Crystal & Space group & System & Functional & Remark & Result \\
\hline
tetragonal Hf₂TiRh & P4/mmm, no. 123 & on the lattice of Hf2MnRh & r²SCAN & - & average nearest-neighbor distance 2.747 Å; average distance from the Ti site to its 8 nearest neighbors 2.803 Å \\
cubic ZrFeRhGa & F-43m, no. 216 & - & HSEsol & - & polycrystalline Poisson's ratio ν (Hill average) 0.254; polycrystalline longitudinal elastic wave velocity vl 6.304 km/s; vt (polycrystal) 3.623 km/s; θD^el 495.3 K \\
monoclinic Mg₂V₂IBr₇ & Cm, no. 8 & - & vdW-DF-cx & not the ground state & net magnetic moment μ 0.50 μB/atom \\
cubic K₂NaIrH₆ & Fm-3m, no. 225 & -0.8% biaxial strain in the (110) plane & HSE06 & - & computed band gap 3.92 eV \\
tetragonal Nb₅Ru & P4/mmm, no. 123 & +0.8% uniaxial strain along [100] & HSE06 & - & lowest zone-centre optic mode frequency (negative when imaginary) 83.25 cm⁻¹ \\
trigonal TaPt₂S₃Se₃ & P3m1, no. 156 & -0.8% uniaxial strain along [1-100] & r2SCAN+D3(BJ) & - & lowest zone-centre optic mode frequency (negative when imaginary) 21.48 cm⁻¹ \\
monoclinic ScClIBr & C2, no. 5 & - & rev-vdW-DF2 & - & directionally averaged hole effective mass (harmonic mean) 1.050 m_0; largest normal-mode wavenumber at the simulation cell's Brillouin-zone center 314.1 cm⁻¹ \\
A15 Mo₃Ir & - & - & PBEsol & - & volume per atom 15.0 Å³/atom \\
L12 Pt₃Al & - & +1.6% biaxial strain in the (110) plane, other dimensions held & HISS+SOC & - & lowest zone-centre optic mode frequency (negative when imaginary) 103.8 cm⁻¹ \\
trigonal AcCuSeO₆ & P312, no. 149 & on the lattice of AcCuTeO6 & r2SCANh & - & net magnetic moment μ 0.22 μB/atom \\
merenskyite (palladium ditelluride) & - & -1.5% uniaxial strain along [0001] & r²SCAN & - & lowest zone-centre optic mode frequency (negative when imaginary) 74.43 cm⁻¹ \\
HfTaSi & P4/nmm & - & AM05 & - & volume per atom 17.4 Å³/atom \\
trigonal SrPbSeO₆ & P312, no. 149 & on the lattice of SrPbTeO6 & r²SCAN & - & average nearest-neighbor distance 1.964 Å; average distance from the Se site to its 6 nearest neighbors 1.836 Å \\
monoclinic Cu₂AlGaSe₂Te₂ & C2, no. 5 & - & r2SCAN+D4 & doubtful & total (electronic + ionic) dielectric constant 11.1 \\
YCuTeS & Cm & - & r²SCAN & doubtful & mean electronic dielectric constant ε∞ 9.444; mean long-wavelength refractive index 3.073 \\
In3Al2P2Sb3 & R3m & +3% biaxial strain in the (0001) plane & PBEsol & - & computed band gap 0.00 eV \\
tetragonal Sn₄GeTe₅ & I4, no. 79 & - & HISS & - & computed Eg^dir 0.875 eV \\
orthorhombic Rh₅Pt & Cmmm, no. 65 & - & HSE06 & - & near-Fermi-level density of states (DOS, window half-width ≈ 0.2 eV) 0.893 states/eV per atom \\
KBC & P-6m2 & - & PET-OMAD-S (machine-learned potential) & - & lowest zone-centre optic mode frequency (negative when imaginary) 199.8 cm⁻¹ \\
rhombohedral dizirconium carbide & R-3m, no. 166 & - & r²SCAN & - & near-Fermi-level density of states (DOS, window half-width ≈ 0.2 eV) 0.552 states/eV per atom; average electron speed at the Fermi level 3.941 10⁵ m/s; Voigt–Reuss–Hill shear modulus 65.16 GPa; aggregate Young's modulus Y (VRH) 166.3 GPa; second-order elastic constant C11 279.2 GPa; second-order elastic constant C12 67.10 GPa \\
Ta2MoN3 & R32 & - & HISS & - & computed band gap 0.00 eV \\
rhombohedral GeSiO₃ & R-3, no. 148 & - & r²SCAN & doubtful & cell parameter along the c axis 20.48 Å \\
cubic ZrIrSb & F-43m, no. 216 & - & PET-OMat-S+D3(BJ) (machine-learned potential) & - & Voigt–Reuss–Hill shear modulus 69.47 GPa; aggregate Young's modulus Y (VRH) 181.8 GPa; second-order elastic constant C11 243.7 GPa; second-order elastic constant C12 115.3 GPa; second-order elastic constant C44 73.24 GPa; polycrystalline Poisson's ratio ν (Hill average) 0.308 \\
TiNiCuAl & P-6m2 & - & EAM (force field) & - & Voigt–Reuss–Hill shear modulus 21.73 GPa; aggregate Young's modulus Y (VRH) 59.63 GPa; second-order elastic constant C11 112.0 GPa; second-order elastic constant C12 81.50 GPa; second-order elastic constant C13 42.71 GPa; second-order elastic constant C33 140.1 GPa \\
orthorhombic Y₂Sc₂AlN₅ & Immm, no. 71 & - & r²SCAN & - & directionally averaged hole effective mass (harmonic mean) 0.397 m_0 \\
rocksalt zirconium monoxide & Fm-3m, no. 225 & - & HISS+SOC & - & computed band gap 0.00 eV \\
rhombohedral RbK₄AuBi₂ & R-3m, no. 166 & - & vdW-DF-cx & - & directionally averaged hole effective mass (harmonic mean) 0.593 m_0 \\
tetragonal K₂Ca₂SbBi & P4mm, no. 99 & - & HISS+SOC & - & second-order elastic constant C33 31.51 GPa; second-order elastic constant C44 6.33 GPa; polycrystalline Poisson's ratio ν (Hill average) 0.278; polycrystalline longitudinal elastic wave velocity vl 3.068 km/s; vt (polycrystal) 1.701 km/s; θD^el 164.6 K \\
trigonal BaGaPO & P3m1, no. 156 & - & PBEsol+D3(BJ) & - & CBM effective mass 0.29 m_0 \\
orthorhombic PtPd & Pmmn, no. 59 & - & LDA & - & near-Fermi-level density of states (DOS, window half-width ≈ 0.2 eV) 1.872 states/eV per atom; average electron speed at the Fermi level 2.820 10⁵ m/s \\
monoclinic Cs₂TiF₄Cl₂ & C2/m, no. 12 & -0.8% biaxial strain in the (001) plane & PBEsol & without LO-TO splitting & highest optical phonon frequency at Γ 584 cm⁻¹ \\
Sc2BiSbO8 & Immm & - & PBEsol & without LO-TO splitting & highest optical phonon frequency at Γ 711 cm⁻¹ \\